Calculated properties

Ba on Al's site in YAl3N4 (space group Cm) (an ordered alloy, on the 2a site with 4 N neighbours at a mean 1.96 Å) was studied in DD-RSH-CAM, where its distance between Ba and its nearest neighbor N in the +1 charge state equals 2.46 angstrom, its off-center displacement of Ba (charge state +1) equals 0.11 angstrom, its distance between Ba and its nearest neighbor N in the 0 charge state equals 2.48 angstrom, its off-center displacement of Ba (charge state 0) equals 0.17 angstrom, its distance between Ba and its nearest neighbor N in the -1 charge state equals 2.48 angstrom and its off-center displacement of Ba (charge state -1) equals 0.10 angstrom.